We ran r²SCAN+rVV10+SOC on Mg-for-W substitution in a freestanding 2H-phase WSe$_2$ monolayer (remark: such values missed their lab check) and found that its (+1/0) charge transition level above the VBM is -0.22 eV, its (+1/0) charge transition level below the CBM is 1.63 eV, its Fermi-level position of the +1/0 charge-state transition, with the vacuum level as zero is -5.31 eV, its (0/-1) charge transition level above the VBM is 0.63 eV, its (0/-1) charge transition level below the CBM is 0.79 eV and its Fermi-level position of the 0/-1 charge-state transition, with the vacuum level as zero is -4.46 eV. When the $\mathrm{Cd_{Si}}$ defect in β-trisilicon tetranitride is calculated with HSE (remark: the host's gap may be too narrow), the (-1/-2) charge transition level above the VBM is 1.45 eV and the (-1/-2) charge transition level below the CBM is 4.32 eV. We ran rev-vdW-DF2 on freestanding monolayer 2H-WS$_2$ under 2% biaxial tension with one W vacancy (remark: such values missed their lab check) and found that its (+1/0) charge transition level above the VBM is -0.37 eV, its (+1/0) charge transition level below the CBM is 1.82 eV, its Fermi-level position of the +1/0 charge-state transition, with the vacuum level as zero is -6.23 eV, its (0/-1) charge transition level above the VBM is 0.88 eV, its (0/-1) charge transition level below the CBM is 0.57 eV and its Fermi-level position of the 0/-1 charge-state transition, with the vacuum level as zero is -4.98 eV. When interstitial Fe inside the layer in free-standing monolayer 2H-MoS2 is calculated with rev-vdW-DF2 (remark: the same atoms are lower as another defect; such values missed their lab check), the (+2/+1) charge transition level above the VBM is -0.48 eV, the (+2/+1) charge transition level below the CBM is 2.21 eV and the Fermi-level position of the +2/+1 charge-state transition, with the vacuum level as zero is -6.64 eV. When the $\mathrm{H_{F}}$ defect in rhombohedral yttrium oxide fluoride (R-3m) is calculated with HSE (remark: a charge may not be stable; the carriers may be the host's own; the host's gap may be too narrow), the (0/-1) charge transition level above the VBM is 6.16 eV, the (0/-1) charge transition level below the CBM is 0.47 eV, the (-1/-2) charge transition level above the VBM is 6.30 eV and the (-1/-2) charge transition level below the CBM is 0.32 eV. We ran r²SCAN+rVV10 on Cl on Sb's site in free-standing monolayer antimonene (buckled honeycomb) (remark: the same atoms are lower as another defect; such values missed their lab check) and found that its (0/-1) charge transition level above the VBM is 1.35 eV, its (0/-1) charge transition level below the CBM is 0.15 eV and its Fermi-level position of the 0/-1 charge-state transition, with the vacuum level as zero is -3.72 eV. We ran r²SCAN with HSE06 band edges on the $\mathrm{Te_{Ge}}$ defect in GeSi$_3$ (P-4m2) (alloy with ordered site occupancies) (remark: a charge may not be stable; this method missed its lab check) and found that its (+2/+1) charge transition level above the VBM is 0.63 eV and its (+2/+1) charge transition level below the CBM is 0.30 eV. We ran r²SCAN with HSE06 band edges on the $\mathrm{Fe_{Al}}$ defect in Al$_7$GaN$_8$ (Cm) (ordered alloy, Wyckoff position 2a, coordinated by 4 N at an average distance of 1.90 Å) (remark: less sure for a partly filled d or f shell; the host's gap may be too narrow; this method missed its lab check) and found that its (+1/0) charge transition level above the VBM is 0.88 eV, its (+1/0) charge transition level below the CBM is 4.34 eV, its (0/-1) charge transition level above the VBM is 3.62 eV and its (0/-1) charge transition level below the CBM is 1.61 eV.